Calculated properties

[DFT (r2SCAN)] Cs2Te3 (Cmc2_1, orthorhombic): magnetic moment = 0.0 μ_B/atom
[DFT-PBEsol] CuSeS (P213): magnetic moment = 0.0 μ_B/atom
[r2SCAN+rVV10] CuGeI3 (P6_322, hexagonal): magnetic moment = 0.0 μ_B/atom
[DFT (r2SCAN)] PaO(IO4) (P2_12_12_1, orthorhombic): magnetic moment = 0.0 μ_B/atom
[DFT (r2SCAN)] CuSb2 (Pa-3): magnetic moment = 0.0 μ_B/atom
[DFT (r2SCAN)] PdAg5CdIn (P4/mmm, tetragonal): magnetic moment = 0.0 μ_B/atom
[DFT (r2SCAN)] RbNbMoO6 (R3m, rhombohedral): magnetic moment = 0.0 μ_B/atom
[DFT (r2SCAN)] AgZnGaS3 (Cm): magnetic moment = 0.0 μ_B/atom